Computed values

At the r2SCAN+rVV10 level, RbTl3Pa2Se6 [C2/m] shows a main component V_zz of the EFG tensor at Rb of 5.88 ×10²¹ V/m², an EFG asymmetry parameter η at the Rb site of 0.81, an absolute value of the nuclear quadrupole coupling constant of rubidium of 19.0 MHz and a highest NQR transition frequency for Rb of 10.5 MHz.